Computed values

According to r²SCAN, orthorhombic AuSn2Sr [Cmcm, #63] has a reflectance at a wavelength of 450 nm of 49 %, a reflectance at a wavelength of 550 nm of 44 %, a reflectance at a wavelength of 633 nm of 47 % and a reflectance at a wavelength of 650 nm of 48 %.

According to r²SCAN+rVV10, tetragonal CsGeI4Tl [I4mm, #107] has a valence-band hole effective mass within the ab plane of 0.076 m_e.